Computed values

| Crystal | System | Functional | Remark | Result |
|---|---|---|---|---|
| non-crystalline InGaZnO4 formed by cooling at 3 kelvin per picosecond | Zn atom (bonded to 3 O; to 4 O without the defect; 2.83 Å from the defect) at interstitial H (charge -1; as a hydroxyl; nearest metals In at 2.5 Å, In at 2.5 Å, In at 2.7 Å, Zn at 2.8 Å and Zn at 2.8 Å) | r2SCAN meta-GGA | such values missed their lab check; a learned potential made the glass; it may ionize in a larger cell; metals trap two of the electrons, and in HSE06 such forms are almost never as stable as charge +1; includes a lasting rearrangement of the glass | C_Q(⁶⁷Zn) 25.2 MHz; η (EFG) 0.61 |
| bcc molybdenum (110) junction with an approximately 10 Å thick melt-quenched Ta2ON film at the interface | most stable of 3 small samples, stacking sequence given bottom to top, close-packed rows aligned | PBEsol + Landauer transport | the same calculation in r2SCAN missed its lab check on sharp joins of pure metals; a learned potential made the glass; the film is partly ordered | RA product 6.59 fΩ m²; mean electron reflectance 88.7 %; Landauer conductance per unit area 0.1347 ×10¹⁵ S/m² |
| (10-14) MgCl2 surface | reaction Mg* + Cl* + Hhfac(g) → Mg(hfac)* + HCl(g) at a top Mg atom (originally bonded to 5 Cl), simulation cell with a 1.56 nm² cross-section parallel to the surface | HSE06-D3(BJ)//r2SCAN+rVV10 | not checked against measurements | ΔE_uptake of the ligand 0.16 eV |
| isolated Ru adatom on Ru(0001) with 0.25 ML of Ta substituted into the surface layer | - | transition-state theory on PBEsol with r2SCAN+rVV10's prefactor | not checked against measurements; functionals disagree on its spin; the added element's arrangement is assumed | surface-diffusion hop rate per path, lowest-barrier direction, 25 °C 230 s⁻¹; surface-diffusion hop rate per path, lowest-barrier direction, 100 °C 24000 s⁻¹; surface-diffusion hop rate per path, lowest-barrier direction, 250 °C 4.8e+06 s⁻¹; surface-diffusion hop rate per path, lowest-barrier direction, 400 °C 9.1e+07 s⁻¹ |
| interstitial F at the (211) twin boundary in θ-CuAl2 | one solute atom per 0.74 nm² | r2SCAN meta-GGA | not checked against measurements | interstitial segregation energy from bulk CuAl2 at the lowest-energy segregation site (negative if exothermic) -0.47 eV |
| the reaction Ti(N(CH3)2)2* → Ti(CH3NCH2)(N(CH3)2)* + H* on Al-terminated γ-TiAl(110) | - | r2SCAN+rVV10//rev-vdW-DF2 | this method puts whole depositions too far uphill; the energy of spin polarization is rev-vdW-DF2's; the slab's lower magnetic state isn't used | reaction energy at infinite separation of the adsorbed species -0.32 eV |
| aqueous Si–Ge oxidation reaction between H2O2 and the Si(GeH3)(OH)2–GeH3 molecular cluster model of SiGe | microsolvated by 3 additional H2O, c(etchant) = 1 mol/L, oxidation in multiple steps | B3LYP-D4/C-PCM | this method missed its lab check; ωB97M-V's barriers for Ge and SiGe are far above those from measured etch rates | Gibbs free energy rise ΔG (25 °C, between the two barrier-defining points of ωB97M-V) 84.0 kJ/mol |
| the reaction BHOCH(CH2N(CH3)2)(CH3)* → BOCH(CH2N(CH3)2)(CH3)* + H* on Cu(111) | - | optB88-vdW//rev-vdW-DF2 | not checked against measurements | reaction energy at infinite separation of the adsorbed species 0.06 eV |
| rocksalt magnesium oxide | substitutional P impurity at the O site (PO), total magnetic moment 1 μB for q = +2 and 2 μB for q = +1 | HSE06 hybrid DFT | one charge is never the lowest (negative U); a lower electronic state was found; one vibration describes it poorly; such barriers missed their lab check, and real ones can be far lower | E_b,n (classical, CC diagram, q = +2 before capture) 0.63 eV; electron capture barrier from Marcus theory (initial charge state +2) 0.50 eV; classical hole-capture energy barrier from the crossing of the configuration-coordinate curves, initial charge +1 0.00 eV; Marcus barrier for hole capture in charge state +1 0.06 eV |
| Si-H bond oxidation by aqueous peracetic acid (Si cluster model Si(SiH3)2F-H) | microsolvated by 3 additional H2O, c(etchant) = 1 mol/L, oxidation in multiple steps | r2SCAN-D4/SMD//B3LYP-D4 | this method missed its lab check | Gibbs free energy barrier at 25 °C (largest rise from the reactants or any preceding minimum) 40.8 kJ/mol; common logarithm of the transition-state theory (TST) rate per bond per second in 1 molar etchant at 25 °C 5.6 |
| hydroxylated α-Al2O3(0001), with 15.3 bridging OH per nm² | band of the O-H stretch of OH bonded to two Al (the higher in wavenumber of 2 such; 2 modes per cell) at the reacting site before the step O-H* + O-HfCl3* → (O)2HfCl2* + HCl (earlier: HfCl4 binds at O-H and loses Cl as HCl), 1.4 nm² cell | rev-vdW-DF2 | such values missed their lab check in r2SCAN+rVV10 | intensity-weighted centroid of the harmonic frequencies 3725 cm-1 |
| CH2CCH(ads) → CHCCH(ads) + H(ads) on the Rh(211) surface | - | harmonic transition-state theory on optB88-vdW//rev-vdW-DF2 | the same calculation in rev-vdW-DF2 missed its lab check on barriers | log10(k_f/s⁻¹) at 200 °C 7.9; log10(k_f/s⁻¹) at 300 °C 8.9; log10(k_f/s⁻¹) at 400 °C 9.5; lg(k_rev/s⁻¹) at 300 °C, site-normalised, unit coverages 6.7 |
| Y impurity replacing Hf at the 180° DW on (010) in the polar o-phase (Pca2_1) of HfO2 | with the tetragonal pattern reversed and the polar layers in register, which is locally Pbca, at +1% biaxial strain across the polar axis, charge -1, defect at (0, 0, 0) of the non-polar parent's cell, one defect per 53 Å² of wall, wall moving with oxygen crossing the cation plane | r2SCAN+rVV10 | not checked against measurements; uncorrected for its images' field, which can attract the wall | barrier to the wall stepping through the defect in the more favorable direction 0.937 eV; harder-direction activation barrier for a domain-wall step across the defect 0.966 eV; ΔE_barrier for the DW to pass the defect, overall, easier direction 0.937 eV; overall DW propagation barrier across the defect site (harder direction) 0.966 eV |
| gaseous TeO2F2 | name: difluorodioxotellurium | binary-encounter-Bethe (BEB) theory on Hartree-Fock orbitals with an ωB97M-V threshold | not checked against measurements | electron collisional ionisation rate coefficient in a Maxwellian plasma with kT_e = 2 eV 2.6e-17 m³/s; electron collisional ionisation rate coefficient in a Maxwellian plasma with kT_e = 3 eV 3.8e-16 m³/s; electron collisional ionisation rate coefficient in a Maxwellian plasma with kT_e = 5 eV 4e-15 m³/s; electron collisional ionisation rate coefficient in a Maxwellian plasma with kT_e = 10 eV 3.1e-14 m³/s |
| the gas-phase reaction cyclo[C(CH3)CH2CH2CHCHCH] → cyclo[C(CH2)CH2CHCHCHCH] + H2 | - | rev-vdW-DF2//PBE0-D3(BJ) | not checked against measurements | ΔH_r(T = 298 K) 100.7 kJ/mol |
| an O vacancy in amorphous In-Zn oxide (In:Zn = 1:1) | - | r2SCAN + transition-state theory | a learned potential made the glass; not checked against measurements | standard deviation over samples of the activation energy of the defect's diffusivity at charge +2, 100 to 400 °C 0.21 eV |